Calculated properties

elementary step SiH3SiH* → SiH3* + SiH* over Mo/Si-terminated MoSi2(110) (tetragonal phase)
functional: rev-vdW-DF2
Si···Si distance in the TS, breaking bond: 3.28 Å
rigid-slab imaginary frequency at the first-order saddle point, given as a positive number: 175 cm⁻¹
Bader charge on the adsorbate in the transition state (net): -0.37 e
ZPE correction to the forward barrier: 0.01 eV